DFT results

Within HSE06 on r2SCAN geometries, an O atom (bonded to 2 In and 1 Ga; 3.44 Å from the defect) at interstitial H (charge +1; as a hydroxyl; nearest metals Zn at 2.2 Å, Ga at 2.4 Å, In at 2.7 Å, Ga at 2.8 Å and In at 2.9 Å) in InGaZnO4 in the amorphous phase (remark: such values missed their lab check; a learned potential made the glass) is found to have a quadrupole coupling C_Q of ¹⁷O of 6.15 MHz.